Computed values

Within r2SCAN+rVV10, the (10-10) surface of ZrNi2Sn (space group P63/mmc) (11.0 Å film) is found to have an electron work function of 3.75 eV. Ag$_{2}$LaSi$_{2}$(100) (space group I4/mmm) (6.4 Å thick) was studied in HSEsol, where its electron work function equals 3.89 eV. A two-dimensional crystal of Sn$_{3}$TaSSe$_{7}$ (space group Pm) (2 layers thick) was studied in HSE06+D3(BJ), where its electron work function equals 5.32 eV. Within GGA-PBEsol, the (100) surface of YIrPtSi2 (space group P4/nmm) (8.2 Å film) is found to have an electron work function of 4.47 eV. The (100) surface of Ti5Te (space group Cmmm) (4.0 Å film) was studied in r2SCAN+SOC, where its electron work function equals 3.84 eV. The (10-10) surface of CaAu2AgAl2 (space group P-3m1) (7.7 Å film) was studied in r2SCAN+SOC, where its electron work function equals 4.24 eV. Within HSEsol, a (100) film of Zr2Ge (about 8 Å thick, with Sn for the outermost Ge) is found to have an electron work function of 4.00 eV. Al$_{2}$Cu$_{4}$Y(101) (space group I4/mmm) (11.9 Å thick) was studied in r²SCAN, where its electron work function equals 4.72 eV. Within GGA-PBEsol, AlGa$_{3}$BAs$_{5}$(010) (space group Cm) (5.8 Å thick) is found to have an electron work function of 5.07 eV. Within LDA+SOC, the (111) surface of USi3 (space group Pm-3m) (11.5 Å film) is found to have an electron work function of 4.04 eV. Within DFT-LDA, Zn$_{4}$RhZr$_{5}$(110) (space group P4/mmm) (9.4 Å thick) is found to have an electron work function of 3.72 eV. Hf$_{3}$Fe$_{2}$Si$_{4}$(010) (space group C2/m) (3.9 Å thick) was studied in GGA-PBEsol, where its electron work function equals 4.45 eV.